When the Mg-B pair (Mg_Si–B_C) in 4H-SiC (P63mc, no. 186) (4H polytype, charge 0, spin 1/2, on the hexagonal site of Si and the quasi-cubic site of C, about C1 symmetry, nucleus: B with 3 Si at 1.93 Å and 1 Mg at 2.29 Å, part of the defect, 3.6 Å from the atom with the most spin) is calculated with hybrid DFT (HSE06) (remark: this charge is never the stable one), the C_Q(¹¹B) is 5.40 MHz, the quadrupolar asymmetry parameter η_Q is 0.05, the N↑ − N↓ in the atom's Voronoi cell is 0.009 electrons and the PAW-sphere p spin population of the atom is 0.010 electrons.